r2SCAN predicts that Cu2Sb2Th (#164) has a DOS within ~0.2 eV of E_F of 0.095 states/eV per atom. r²SCAN+rVV10 gives HfSSe5Ti2 (#156) a DOS within ~0.2 eV of E_F of 0.154 states/eV per atom. WC gives Sn5C3Ge2 (P3m1) (+3.38% shear strain between [1-100] and [11-20]) (remark: doubtful) a DOS within ~0.2 eV of E_F of 0.182 states/eV per atom. HSE06 gives diniobium carbide (#164) (under biaxial strain of +0.75% in the (10-10) plane) a DOS within ~0.2 eV of E_F of 0.222 states/eV per atom, an average band velocity magnitude at E_F of 3.710 10⁵ m/s, an E(ε) − E(0) of 1.674 meV per atom and an avg. in-plane stress (+ = tension) of 2.985 GPa. rMS-RPBEl predicts that rutile WO2 (P42/mnm) has a DOS within ~0.2 eV of E_F of 0.258 states/eV per atom. PBEsol gives Fe4Ir2GaSn (P-4m2) a DOS within ~0.2 eV of E_F of 0.558 states/eV per atom, a spin polarisation near the Fermi level of -36.05 %, a Voigt–Reuss–Hill shear modulus of 54.38 GPa, a Hill-averaged Young's modulus of 150.2 GPa, an elastic stiffness constant C11 of 328.1 GPa and an elastic stiffness constant C12 of 111.5 GPa. r2SCAN gives Al5Au4 (#2) a DOS within ~0.2 eV of E_F of 0.250 states/eV per atom. PBEsol gives BaSbY (#139) (using the BaYBi cell parameters) a DOS within ~0.2 eV of E_F of 1.391 states/eV per atom.